optB88-vdW//r2SCAN+rVV10 predicts that the reaction O-H* + HfCpCl3 → O-HfCl3* + CpH (HfCpCl3 = trichloro(cyclopentadienyl)hafnium) at a full inhibitor layer of aniline (bound by aniline + OH* → C6H6N* + H2O; 4.2 per nm²) on amorphous HfO2 with 6.7 OH per nm² (1.19 nm² cell) (remark: not checked against measurements; a surface atom is drawn up, over an unknown barrier; from a constrained structure, not a true saddle; one patch of a glass that a learned potential made; the inhibitors move aside, over an unknown barrier) has an ETS − E(separated reactants) of 2.91 eV, an activation energy Ea referenced to the adsorbed state of 3.67 eV and a shift of the transition-state energy by the inhibitor, inhibited less uninhibited surface, each at its best site of 4.08 eV.
transition-state theory on rev-vdW-DF2//r2SCAN+rVV10 predicts that tricarbonyl(trimethylenemethane)ruthenium adsorbed on a full inhibitor layer of butanethiol (bound by BuSH → C4H9S* + H*; 0.7 per nm²) on dehydrated surface of amorphous SiO2 bearing strained, exposed Si centers and 1.4 free OH groups per square nanometer (supercell area of 1.45 nm²) (remark: not checked against measurements; one patch of a glass that a learned potential made; the slab has a lower form; with estimated vibrations) has a 150 °C rate constant for desorption as the intact molecule, as log10(k/s⁻¹) of 12.1.
r2SCAN+rVV10 gives tetrakis(dimethylamido)zirconium adsorbed on a full inhibitor layer of butanethiol (bound by BuSH → C4H9S* + ½ H2; 6.1 per nm²) on clean W(110) surface (supercell area of 1.48 nm²) (remark: not checked against measurements) an adsorption energy of the intact molecule, negative when bound of -0.48 eV.
transition-state theory on HSE06-D3(BJ)//r2SCAN+rVV10 predicts that bis(ethylcyclopentadienyl)ruthenium adsorbed on a full inhibitor layer of butylphosphonic acid (bound by BuPO3H2 + OH* → PC4H10O3* + H2O; 3.4 per nm²) on amorphous MoO3 with 4.1 OH per nm² (a model of molybdenum's native oxide) (1.46 nm² cell, gas at 10 Pa) (remark: not checked against measurements; one patch of a glass that a learned potential made; with estimated vibrations) has a log10(equilibrium coverage) of the molecularly adsorbed species at 250 °C, as a fraction of sites and with reactions neglected of -10.2.
transition-state theory on rev-vdW-DF2//r2SCAN+rVV10 predicts that the reaction MoCl5 → MoCl4* + Cl* at a full inhibitor layer of benzaldehyde (bound by benzaldehyde → benzaldehyde*; 2.2 per nm²), less one molecule per cell, on clean TiN (100) facet (1.78 nm² surface unit cell, gas-phase pressure of 10 Pa) (remark: not checked against measurements; an unconfirmed saddle; its electronic state is in doubt; other bonds change too; the inhibitors move aside, over an unknown barrier; with estimated vibrations) has an Arrhenius activation energy for reaction from the adsorbed state (400 °C) of 0.80 eV, a log k (base 10, k in s⁻¹) for the surface reaction from the adsorbed state at 400 °C of 7.2, a log10 of the reverse rate constant in s⁻¹ at 400 °C of 6.8 and a log10 of the forward rate per site in s⁻¹ at 400 °C, ignoring the reverse reaction of 4.1.
r2SCAN+rVV10 gives the reaction TiBr4 → TiBr3* + Br* at a full inhibitor layer of aniline (bound by aniline → C6H6N* + ½ H2; 5.4 per nm²), less one molecule per cell, on bare Cu(111) (1.48 nm² cell) (remark: not checked against measurements; an inhibitor lifts off the surface, over an unknown barrier; from a constrained structure, not a true saddle; includes a rearrangement of the surface; the inhibitors move aside, over an unknown barrier; the top may be a constrained point on the way into the layer) an ETS − E(separated reactants) of 0.00 eV and a shift of the transition-state energy by the inhibitor, inhibited less uninhibited surface, each at its best site of 1.84 eV.
ωB97M-V//r2SCAN+rVV10 gives the reaction Ru(cymene)(chd·H)* + H2 → Ru(chd·H)(H2)* + cymene (with further changes of bonds) on Si(100)-(2×1), with one H on each dimer atom, carrying the product of Si-H* + Ru(cymene)(chd) → Si-Ru(cymene)(chd·H)* (1.18 nm² cell) (remark: not checked against measurements; other bonds change too; the precursor's own reaction is doubtful) a reaction energy between isolated reactants and isolated products of 0.47 eV.
r2SCAN+rVV10 predicts that the reaction Ru(tmm)(CO)3 → Ru(tmm)(CO)2* + CO* (Ru(tmm)(CO)3 = tricarbonyl(trimethylenemethane)ruthenium) at a full inhibitor layer of benzoic acid (bound by PhCOOH → C7H5O2* + ½ H2; 1.9 per nm²) on clean Ru(0001) surface (supercell area of 1.57 nm²) (remark: the inhibitors move aside, over an unknown barrier) has a Bader charge of the reacting C atom at the transition state of 0.72 e.
transition-state theory on ωB97M-V//r2SCAN+rVV10 gives HfCl4 adsorbed on a full inhibitor layer of octylphosphonic acid (bound by OctPO3H2 + NH2* → PC8H18O3* + NH3; 4.3 per nm²), less one molecule per cell, on a-Si3N4 with 4.3 NH2/nm² and 4.3 NH/nm² (supercell area of 1.16 nm²) (remark: not checked against measurements; one patch of a glass that a learned potential made; the reference layer relaxed to a lower form; the slab has a lower form; with estimated vibrations) a 150 °C rate constant for desorption as the intact molecule, as log10(k/s⁻¹) of 12.8.
transition-state theory on optB88-vdW//r2SCAN+rVV10 predicts that H2 adsorbed on a-Al2O3 (7.2 OH/nm²) bearing O-Co(CO)2* formed by O-H* + CpCo(CO)2 → O-Co(CO)2* + CpH (1.11 nm² surface unit cell, gas-phase pressure of 10 Pa) (remark: not checked against measurements; one patch of a glass that a learned potential made; the slab has a lower form) has a log10(equilibrium coverage) of the molecularly adsorbed species at 250 °C, as a fraction of sites and with reactions neglected of -8.1.
transition-state theory on rev-vdW-DF2//r2SCAN+rVV10 predicts that the reaction Hf(NMe2)4 → C8H23HfN4* + H* (by C-H scission, on the surface's metal atoms; Hf(NMe2)4 = tetrakis(dimethylamido)hafnium) at a full inhibitor layer of aniline (bound by aniline → C6H6N* + ½ H2; 3.9 per nm²), less one molecule per cell, on Mo(110)-(2×1)-O (0.5 ML, threefold hollow sites) (1.82 nm² surface unit cell, gas-phase pressure of 10 Pa) (remark: not checked against measurements; with estimated vibrations) has an Arrhenius activation energy for reaction from the adsorbed state (250 °C) of 0.58 eV, a log k (base 10, k in s⁻¹) for the surface reaction from the adsorbed state at 250 °C of 2.2, a log10 of the reverse rate constant in s⁻¹ at 250 °C of 10.0 and a log10 of the fraction of impinging molecules that react at 250 °C of -11.0.